Computed values

| Formula | Symmetry | Method | Remark | Result |
|---|---|---|---|---|
| PtCoPd | Imm2 | PET-OMat-S (machine-learned potential) | - | lowest optical phonon at the zone centre (negative if imaginary) 113.5 cm⁻¹ |
| tetragonal CuInO | P4$_{3}$22 | MACE-MPA-0 (machine-learned potential) | without LO-TO splitting | highest zone-center phonon 499 cm-1 |